Crystal; Space group; System; Functional; Remark; Defect formation energy E_form of a closely spaced antisite pair [eV]
Zr3Pt4; R-3; Pt and Zr on each other's sites, charge: 0; r2SCAN; -; 2.02
In3AlAs4; P-43m; Al and In on each other's sites, charge: 0; r2SCAN+rVV10; -; -0.02
Tb2S3; Pnma; S and Tb on each other's sites, charge: 0; r2SCAN; ends as another defect, in which an exchanged atom lies far from the site that it was given; 5.58
B11 TiAg; -; single Ag ↔ Ti site swap, charge: 0; r2SCAN; -; 1.67
Ho₆CoTe₂; P6̄2m, #189; single Co ↔ Te site swap, charge: 0; r2SCAN+rVV10; -; 1.76
Ruddlesden–Popper bilayer strontium ruthenate; Ccce, #68; single Ru ↔ Sr site swap, charge: 0; r2SCAN; -; 4.82
BaSnS₂; P2₁/c, #14; single Ba ↔ Sn site swap, charge: 0; r2SCAN+rVV10; -; 1.08
Ti₄GeN₂; Cmcm, #63; single Ge ↔ Ti site swap, charge: 0; r2SCAN; -; 5.53
silver subfluoride (Ag₂F); -; single Ag ↔ F site swap, charge: 0; r2SCAN; -; 1.50
luzonite-type In₀.₂₅Ga₀.₇₅P; -; single Ga ↔ In site swap, charge: 0; r2SCAN; -; -0.13
Mg₆GaO₈; Fm3̄m, #225; single Ga ↔ Mg site swap, charge: 0; r2SCAN; -; 0.99
Ti₅MoBi₂; I4/mmm, #139; single Mo ↔ Ti site swap, charge: 0; r2SCAN; -; -0.14
TaW3; P4/mmm; Ta and W on each other's sites, charge: 0; r2SCAN; -; -0.01
Sr3(BO3)P; P63/mmc; B and Sr on each other's sites, charge: 0; r2SCAN; ends as another defect, in which an exchanged atom lies far from the site that it was given; 6.03
Cu₂InBS₄; I4̄, #82; single B ↔ In site swap, charge: 0; r2SCAN; -; 0.93
Ca19In8N7; Fm-3m; Ca and In on each other's sites, charge: 0; r2SCAN; -; 2.92
Pd₇Se₂; P2₁/c, #14; single Pd ↔ Se site swap, charge: 0; r2SCAN; -; 1.31
Mg₂PtSi; P6₃/mmc, #194; single Mg ↔ Si site swap, charge: 0; r2SCAN; -; 1.29
ZrAl₈C₇; R3̄m, #166; single Al ↔ Zr site swap, charge: 0; r2SCAN; -; 2.62
LaGaBi₂; P6/mmm, #191; single Bi ↔ Ga site swap, charge: 0; r2SCAN+rVV10; -; 1.08
BiAlO3; R3m; Al and Bi on each other's sites, charge: 0; r2SCAN; "ends as another defect, in which an exchanged atom lies far from the site that it was given; Another defect let the crystal relax to a form that is 3 meV per atom lower, so the crystal is unstable at 0 K, and these numbers are for the undistorted form"; 3.67
ZnS; P3m1; S and Zn on each other's sites, charge: 0; r2SCAN; ends as another defect, in which an exchanged atom lies far from the site that it was given; 7.28
V₂IrB₂; Pnnm, #58; single Ir ↔ V site swap, charge: 0; r2SCAN; -; 0.93
Mn₃B₄; Immm, #71; single B ↔ Mn site swap, charge: 0; r2SCAN; -; 5.63
Hf₂TiO₆; P4₂/mnm, #136; single Hf ↔ Ti site swap, charge: 0; r2SCAN; -; 0.01
L12 LuAl₃; -; single Al ↔ Lu site swap, charge: 0; r2SCAN; -; 3.40
Ti₄CN₃; P2/c, #13; single C ↔ N site swap, charge: 0; r2SCAN; -; 0.04
Sb₁₆Se₃; R3̄m, #166; single Sb ↔ Se site swap, charge: 0; r2SCAN+rVV10; -; 0.40
La₆Mg₂₃P; Fm3̄m, #225; single La ↔ Mg site swap, charge: 0; r2SCAN; -; 1.91
barium hydride iodide; P4/nmm, #129; single H ↔ I site swap, charge: 0; r2SCAN+rVV10; ends as another defect, in which an exchanged atom lies far from the site that it was given; 3.09
MgZn3S4; Pm; Mg and Zn on each other's sites, charge: 0; r2SCAN; -; -0.07
ordered Ga₀.₇₅Al₀.₂₅P; I4̄2m, #121; single Al ↔ Ga site swap, charge: 0; r2SCAN; -; -0.01